[MACE-MPA-0 (machine-learned potential)] TaNbCo4 (space group P-3m1): heat of formation = -0.19 eV/atom
[GGA-PBEsol] monoclinic Sc2YN3 (space group C2/m), neutral Li_i, calculated in a cell of 24 atoms: theoretical electronic gap between occupied and empty levels = 0.000 eV
[GGA-PBE] trigonal ordered Ge0.5625Si0.4375 (space group P3m1), As_Si (site 6 of 7), on 1 of 21 sublattice sites: a-axis length = 3.981 angstrom, unit-cell edge length c = 26.13 angstrom, doped-site bond distance d_avg, averaged over the 4 nearest neighbours = 2.506 angstrom, change in cell volume per atom = 0.645 %
[GGA-PBE] TiPtNiAl3 (space group Amm2): theoretical band gap = 0.00 eV
[rVV10] MnCl2 (space group C2/m), Se substituting for Cl, 1 in 24: substitution energy = 2.03 eV
[HSE06 hybrid DFT] (1 1 0)-oriented tetragonal zircon bismuth vanadate surface, d_slab = 5.2 Å: IP = 8.80 eV
[GGA-PBEsol] fcc lanthanum, Cd_La, on 1 of 27 sublattice sites (remark: doubtful): substitution energy = -0.51 eV
[r2SCAN meta-GGA] SrAlGe (space group P-6m2), (11-20) surface, 12.9 Å film: DOS near EF (about ±0.2 eV) = 0.318 states/eV per atom